r²SCAN+D3(BJ) predicts that Al2GaTe3 [C2/m] has a hole effective mass (harmonic mean over directions) of 0.551 m0. GGA-PBEsol gives tetragonal double perovskite Cs2AgAuCl6 (+0.8% uniaxial deformation along [001]) a hole effective mass (harmonic mean over directions) of 0.328 m0, an energy relative to the unstrained structure of 0.097 meV atom⁻¹ and a uniaxial stress (tension positive) of 0.230 GPa. DFT-LDA predicts that CsCl-type baria has a hole effective mass (harmonic mean over directions) of 0.827 m0. GGA-PBEsol gives In3Ga4P6As [R3m] (+1% biaxial strain parallel to (0001)) a hole effective mass (harmonic mean over directions) of 0.152 m0, an energy relative to the unstrained structure of 2.045 meV atom⁻¹ and an average in-plane normal stress (+ tensile, − compressive) of 1.506 GPa. GGA-PBEsol gives Cs2Na2HfTe4 [C222] a hole effective mass (harmonic mean over directions) of 0.844 m0. GGA-PBEsol predicts that LiAgC2N2 [R-3m] has a hole effective mass (harmonic mean over directions) of 1.786 m0, a shear modulus (VRH average) of 9.62 GPa, a polycrystalline Young's modulus (Hill) of 26.33 GPa, a C11 of 38.34 GPa and a C12 of 13.75 GPa. optB88-vdW gives Cu2GaAlO4 [P-3m1] (remark: doubtful) a hole effective mass (harmonic mean over directions) of 4.523 m0. r²SCAN gives hexagonal diamond Si [P63/mmc] a hole effective mass (harmonic mean over directions) of 0.263 m0. In the lab, Si (phase not stated) shows a hole mass of 0.16 m_e (smallest effective mass). TASK gives Cd2Hg3Te5 [I-4m2] a hole effective mass (harmonic mean over directions) of 0.108 m0. AM05 predicts that BaO6Br2 [C2/c] (remark: doubtful) has a hole effective mass (harmonic mean over directions) of 3.613 m0. SCAN predicts that HfSn3S7Se [R3m] (-0.8% biaxial strain parallel to (0001)) has a hole effective mass (harmonic mean over directions) of 0.988 m0. DFT-LDA gives C16H30Si2 [P-1] (at 0.5 GPa) a hole effective mass (harmonic mean over directions) of 3.042 m0. GGA-PBEsol gives LiAgHgSiTe4 [Pc] a hole effective mass (harmonic mean over directions) of 0.277 m0. GGA-PBEsol predicts that dilithium cyanamide [I4/mmm] (+1% biaxial strain parallel to (001)) has a hole effective mass (harmonic mean over directions) of 1.114 m0, an energy relative to the unstrained structure of 0.385 meV atom⁻¹ and an average in-plane normal stress (+ tensile, − compressive) of 0.642 GPa. r²SCAN gives Ca2HfS4 [Pbam] a hole effective mass (harmonic mean over directions) of 0.710 m0, a shear modulus (VRH average) of 33.93 GPa, a polycrystalline Young's modulus (Hill) of 86.56 GPa, a Poisson's ratio (Voigt–Reuss–Hill average) of 0.276 and a polycrystalline longitudinal sound velocity of 5.196 km/s. mTASK predicts that molybdenum(IV) selenide [P-6m2] (remark: doubtful) has a hole effective mass (harmonic mean over directions) of 1.252 m0. When MoSe2 (phase not stated) is measured, the hole mass is 0.75 m_e (monolayer, spin-resolved, heavier of two spin-split valence bands).